Computed values

Task: estimate the GGA-PBEsol result for Rb2MoO4 (space group C2/m) (+2.25% uniaxial strain along [100]).
Answer: longest distance from Rb to its first shell of neighbours 3.258 Å and mean transverse strain -0.658 %

Task: estimate the HSE result for HfTiO4 (space group #12) (C2/m site ordering, fraction of unlike pairs = 75%).
Answer: theoretical band gap 4.3 eV
In experiments on HfTiO4 (orthorhombic, Pbcn), the optical gap is 3.42 eV (nanostructure, nanocrystalline sputtered film, allowed indirect transition, optical transmission).

Task: estimate the GGA-PBEsol result for HgS2 (space group #205) (remark: doubtful: the cell is unstable against strain in DFT).
Answer: shear modulus (Hill average) 16.14 GPa, Young's modulus (Hill average) 45.42 GPa, elastic constant C11 93.98 GPa, elastic constant C12 75.19 GPa, elastic constant C44 23.19 GPa and Poisson's ratio (Hill average) 0.407

Task: estimate the DFT-LDA result for TiPdNi2Si4 (space group #6).
Answer: volume 13 Å³/atom